formula; symmetry; system; method; hole effective mass (harmonic mean over directions) [m_0]; elastic strain energy [meV atom⁻¹]; average in-plane stress (tensile positive) [GPa]; experimental value
zinc-blende GaP; F-43m; -0.75% biaxial strain in the (001) plane; r2SCAN; 0.227; 1.082; -1.154; unstrained GaP (F-43m): hole mass 0.6 m_e (weighted average)